crystal, symmetry, system, functional, result
CoPtCu10, "C2/m, no. 12", under 6 GPa pressure, DFT (r2SCAN), distance from Pt to its farthest first-shell neighbor 2.566 angstrom; ΔV/V0 -3.194 %
Rh3PtGa2, P2/m, +3% biaxial strain in the (001) plane, DFT (r2SCAN), distance from Pt to its farthest first-shell neighbor 2.937 angstrom; out-of-plane strain ε⊥ for the (001) orientation -2.467 %
WPt2, "Immm, no. 71", +3% (001) biaxial strain, DFT (r2SCAN), distance from Pt to its farthest first-shell neighbor 2.854 angstrom; out-of-plane strain ε⊥ for the (001) orientation -1.852 %
Ta2NiIrPt2Zn2, C222, -1.6% biaxial strain in the (001) plane, DFT (r2SCAN), distance from Pt to its farthest first-shell neighbor 2.860 angstrom; out-of-plane strain ε⊥ for the (001) orientation 1.614 %